DFT results

1. CuInP₂S₆-type monolayer CuInP₂S₆, at +4% biaxial strain, in a form with the mobile ion in the middle plane, moved towards the other metal, on the polar form's lattice: r2SCAN+rVV10 (remark: not checked against measurements) total energy referenced to the polar configuration 247.86 meV per 10-atom cell